SiO2, (100) film, about 13 Å thick, with S for the outermost O; r2SCAN; electron affinity (EA): 3.6 eV
HgNa₂O₂ [I4/mmm, no. 139], (110) surface, 9.8 Å thick film; PBEsol; electron affinity (EA): 3.1 eV
MoS₂, nanosheet; r2SCAN; electron affinity (EA): 4.4 eV
Ga₂InSbAs₂ [P3m1, no. 156], (11-20) surface, 8.6 Å thick film; HSE06; electron affinity (EA): 3.7 eV
WZnO₄ [P2/c, no. 13], (001) surface, 7.5 Å thick film; HSE06@PBE; electron affinity (EA): 4.2 eV
Ga₂In₃P₂As₃ [R3m, no. 160], (11-20) surface, 8.3 Å thick film; r2SCAN; electron affinity (EA): 3.8 eV
Hf3TiS8 [P2/m], sheet, 2 layers; rev-vdW-DF2; electron affinity (EA): 5.8 eV
Ga2TeSe [P-3m1], sheet, 3 layers; optB86b-vdW (remark: doubtful); electron affinity (EA): 4.2 eV
PbO [P4/nmm, no. 129], nanosheet, 2 monolayers; r2SCAN+rVV10; electron affinity (EA): 2.2 eV
ordered CdS₀.₅Te₀.₅ [P3m1, no. 156], (11-20) surface, 4.3 Å thick film; PBE+D3(BJ); electron affinity (EA): 3.2 eV
PbF₂ [P4₁2₁2, no. 92], (001) surface, 12.1 Å thick film; HSE06@PBE; electron affinity (EA): 2.0 eV
Cd₃Mg₃S₃Te₂Se [P31m, no. 157], (10-10) surface, 13.0 Å thick film; RPBE; electron affinity (EA): 3.7 eV